Compound, Space group, System, Functional, Remark, Result
Co5CuSe8, F-43m, -, PBEsol, -, density ρ 7.044 g cm⁻³; mean nearest-neighbour (NN) spacing 2.296 Å; unit-cell parameter a 9.773 Å; mean Se-site bond distance (CN = 4) 2.334 Å
Al2Ga3BiN6, P3m1, -, PET-MAD-S 1.6 (machine-learned potential), -, Hill-averaged shear modulus GH 46.14 GPa; polycrystalline Young's modulus (Hill) 126.7 GPa; elastic stiffness c11 322.6 GPa; elastic stiffness c12 114.3 GPa; elastic stiffness c13 79.49 GPa; elastic stiffness c33 305.9 GPa
wurtzite CdS, -, +4.5% shear strain between [0001] and [1-100], PBEsol, -, mean nearest-neighbour (NN) spacing 2.519 Å; minimum first-shell coordination distance d_min of S 2.519 Å; longest S bond length in the first coordination shell 2.528 Å
Al3Hf3C5, P63/mmc, +1% biaxial strain in the (0001) plane, r²SCAN, -, average volume per atom 12 Å³ per atom
Te6O11Br2, Cmcm, -, HSE06@PBE, -, calculated minimum vertical band gap 3.648 eV
Zn6SSe4Te, P3m1, -, AM05, doubtful: it includes the strain energy of another functional's geometry, formation energy from the elements -0.6 eV/atom
SnRbCsI6, F-43m, -, optB88-vdW, doubtful, Hill-averaged shear modulus GH 4.20 GPa; polycrystalline Young's modulus (Hill) 11.58 GPa; elastic stiffness c11 17.26 GPa; elastic stiffness c12 15.63 GPa; elastic stiffness c44 10.40 GPa; isotropic Poisson ratio (VRH) 0.381
TiHf3N4, Pm-3m, -, SevenNet-l3i5 (machine-learned potential), -, vL (polycrystal) 6.099 km/s; transverse wave speed cT in a polycrystalline solid 3.255 km/s; Debye temperature from elastic wave velocities 483.2 K